First-principles data

HISS predicts that Pd4Ca3SrP4 (Pmm2) (remark: doubtful: the cell and its end members may not have kept one structure) has an energy of mixing from CaPdP and SrPdP in the Pmc21 structure of 56 meV/atom. DFT (PBEsol) gives SrCaPd2P2 (Pmm2) (remark: doubtful: the cell and its end members may not have kept one structure) an energy of mixing from CaPdP and SrPdP in the Pmc21 structure of 11.38 meV/atom.